First-principles data

1. Ca3S2Se (P-3m1, no. 164), ε_biax = -2.4% in the (10-10) plane: PBEsol wavenumber of the lowest-lying optical phonon at the Brillouin zone centre (negative if imaginary) 117.0 cm⁻¹, average κ_L at 300 K 11.91 W m-1 K-1, lattice thermal conductivity κ_⊥ (normal to c) at 300 K 12.46 W m-1 K-1, κ_L along the c axis at 300 K 10.82 W m-1 K-1, mean phonon thermal conductivity κ_ph at 300 K, excluding phonon-isotope scattering 12.59 W m-1 K-1
2. KLi2PO3S (Cm, no. 8): r2SCAN wavenumber of the lowest-lying optical phonon at the Brillouin zone centre (negative if imaginary) 87.09 cm⁻¹, mean high-frequency relative permittivity 2.841, orientationally averaged refractive index in the long-wavelength limit 1.686
3. TiRh2NiB (P4/mmm): PBEsol wavenumber of the lowest-lying optical phonon at the Brillouin zone centre (negative if imaginary) 64.45 cm⁻¹
4. CaCu2SiO4 (I-42m, no. 121): HSEsol wavenumber of the lowest-lying optical phonon at the Brillouin zone centre (negative if imaginary) 62.34 cm⁻¹
5. MgZnGeS4 (I-4), +2.4% uniaxial strain along [110], other dimensions held: r2SCAN wavenumber of the lowest-lying optical phonon at the Brillouin zone centre (negative if imaginary) 108.4 cm⁻¹, mean high-frequency relative permittivity 4.965, orientationally averaged refractive index in the long-wavelength limit 2.228
6. TaRuCo (P63/mmc, no. 194), at a pressure of 3 GPa: PET-OMat-S (machine-learned potential) wavenumber of the lowest-lying optical phonon at the Brillouin zone centre (negative if imaginary) 85.43 cm⁻¹
7. BaSr3Cd4In4 (Pm): r2SCAN wavenumber of the lowest-lying optical phonon at the Brillouin zone centre (negative if imaginary) 47.17 cm⁻¹
8. Pt4NiAu (P4/mmm, no. 123): HSE06 (remark: doubtful: the run may have ended in a false, metastable or unconverged electronic or spin state) wavenumber of the lowest-lying optical phonon at the Brillouin zone centre (negative if imaginary) -131.0 cm⁻¹
9. WMoSe3Te (P3m1, no. 156): r2SCAN+D3(BJ) wavenumber of the lowest-lying optical phonon at the Brillouin zone centre (negative if imaginary) 23.62 cm⁻¹
10. Y2SSe2 (Immm, no. 71): PET-MAD-S 1.6+D3(BJ) (machine-learned potential) wavenumber of the lowest-lying optical phonon at the Brillouin zone centre (negative if imaginary) 93.57 cm⁻¹, average κ_L at 300 K 7.812 W m-1 K-1, mean phonon thermal conductivity κ_ph at 300 K, excluding phonon-isotope scattering 7.948 W m-1 K-1
11. BaCu2P2 (I4/mmm, no. 139): PET-OMAD-S (machine-learned potential) wavenumber of the lowest-lying optical phonon at the Brillouin zone centre (negative if imaginary) 73.13 cm⁻¹
12. In5NP3As (Imm2, no. 44), uniaxial strain ε = -1% along [100]: r2SCAN wavenumber of the lowest-lying optical phonon at the Brillouin zone centre (negative if imaginary) 46.43 cm⁻¹
13. CO2 (P42/mnm, no. 136): SevenNet-0+D3(BJ) (machine-learned potential) wavenumber of the lowest-lying optical phonon at the Brillouin zone centre (negative if imaginary) 107.5 cm⁻¹
14. CaNb2O6 (C2/m), -0.5% biaxial strain in the (001) plane: r2SCAN wavenumber of the lowest-lying optical phonon at the Brillouin zone centre (negative if imaginary) 147.5 cm⁻¹, mean high-frequency relative permittivity 3.963, orientationally averaged refractive index in the long-wavelength limit 1.991 [expt.: CaNb2O6 (fersmite, Pbcn): refractive index = 2.08 (at 589 nm, middle principal value, natural mineral, about 6 wt% rare-earth oxides and 2 wt% TiO2)]
15. MgScRh (I4mm, no. 107): PET-OMat-S (machine-learned potential) wavenumber of the lowest-lying optical phonon at the Brillouin zone centre (negative if imaginary) 172.4 cm⁻¹
16. Pd4Au (Immm): r2SCAN wavenumber of the lowest-lying optical phonon at the Brillouin zone centre (negative if imaginary) 62.30 cm⁻¹